DFT results

When the reaction OH* + BuPO3H2 → O2P(OH)Bu* + H2O (BuPO3H2 = butylphosphonic acid) on a-HfO2 with an OH site density of 6.7 sites/nm² (1.19 nm² cell) is calculated with r2SCAN+rVV10 (remark: not checked against measurements; one patch of a glass that a learned potential made), the reaction energy from the separated reactants to the adsorbed products is -2.21 eV, the ΔEr for non-interacting reactants going to non-interacting products is -1.65 eV and the energy cost of desorbing the volatile by-product is 0.55 eV.

We ran r2SCAN+rVV10//rev-vdW-DF2 on the reaction Ru(hfac)2(CO)2* → Ru(CF3C(O)CC(CF3)O)(hfac)(CO)2* + H* on Ru(0001) (hfac: hexafluoroacetylacetonate) (remark: this method puts whole depositions too far uphill) and found that its reaction energy relative to isolated adsorbed species, without coadsorbate interactions is -0.98 eV.

When CO2* → CO* + O* on Ir(111) is calculated with r2SCAN+rVV10//rev-vdW-DF2 (remark: not checked against measurements), the reaction energy relative to isolated adsorbed species, without coadsorbate interactions is -0.99 eV.

When BHCl* → BH* + Cl* on W(110) is calculated with optB88-vdW//rev-vdW-DF2 (remark: not checked against measurements), the reaction energy relative to isolated adsorbed species, without coadsorbate interactions is -0.80 eV.

We ran rev-vdW-DF2//r2SCAN+rVV10 on the reaction MoO2Cl2 → MoO2Cl* + Cl* at a full inhibitor layer of acetic acid (bound by AcOH → C2H3O* + O* + ½ H2; 3.9 per nm²) on clean (110) facet of Mo (1.54 nm² cell) (remark: not checked against measurements) and found that its reaction energy from the separated reactants to the adsorbed products is -1.00 eV.

We ran r2SCAN+rVV10//rev-vdW-DF2 on the reaction Pt(CH3)(cod)* → Pt(cod)* + CH3* on Si-terminated PtSi(011) (axes b < a < c) (cod: 1,5-cyclooctadiene) (remark: this method puts whole depositions too far uphill) and found that its reaction energy relative to isolated adsorbed species, without coadsorbate interactions is -1.54 eV.

When the reaction Si-C + H2 → Si-H + H-C of one molecule with one Si-C bond in SiOCN glass (H atomic fraction 11%, model stoichiometry Si40O40N18C10H14) (at one 1.98 Å bond picked for a low transition state, with the attacked Si bonded to 2 O, 1 N and 1 C, and the leaving C to 2 H and 2 Si at angles of 97°, 109° and 140° to the bond) is calculated with PBE0-D3(BJ) on r2SCAN+rVV10 geometries (remark: the same calculation in r2SCAN+rVV10 missed its lab check on reaction energies; the glass is a bond-switching model), the reaction energy relative to the gas-phase molecule and the pristine glass (negative = exothermic) is -2.27 eV.

When ligand loss from Cu(acac)(CH3C(O)CHC(CH2)O)* to give Cu(acac)* and CH3C(O)CHC(CH2)O* on Cu(111) (acac: acetylacetonate) is calculated with optB88-vdW//rev-vdW-DF2 (remark: this method puts whole depositions too far uphill), the reaction energy relative to isolated adsorbed species, without coadsorbate interactions is 0.31 eV.

We ran optB88-vdW//rev-vdW-DF2 on CH3CHCH* -> CH2CHCH* + H* on δ-Ni2Si(100) with Ni termination, in the b < a < c setting (remark: not checked against measurements) and found that its reaction energy relative to isolated adsorbed species, without coadsorbate interactions is 0.46 eV.

We ran rev-vdW-DF2 on the reaction acac* → CH3C(O)CHC(CH2)O* + H* on Ni/Si-terminated NiSi(010) (axes b < a < c) (acac: acetylacetonate) (remark: not checked against measurements) and found that its reaction energy relative to isolated adsorbed species, without coadsorbate interactions is 0.00 eV.

When SiBrN(CH3)2* → SiN(CH3)2* + Br* on the Si-terminated tetragonal MoSi2(112) surface is calculated with optB88-vdW//rev-vdW-DF2 (remark: not checked against measurements), the reaction energy relative to isolated adsorbed species, without coadsorbate interactions is -0.09 eV.

We ran RPBE//r2SCAN+rVV10 on the etch step *ZrF5 + *O + HF(g) + H2O(g) → *ZrF5-F + *O-H + H2O(g) (HF splitting its H-F bond over ZrF5 and O, with H2O as the proton's relay) on F-terminated m-ZrO2(-111) (18.0 F nm⁻²) (1.33 nm² cell) (remark: not checked against measurements; other bonds change too; the product is barely a minimum; the product isn't quite the equation's; the surface is metastable, as it has a lower form) and found that its energy of the adsorbed product state with respect to the separated reactants is 0.86 eV and its energy of the desorbed gaseous product relative to its adsorbed state is -0.03 eV.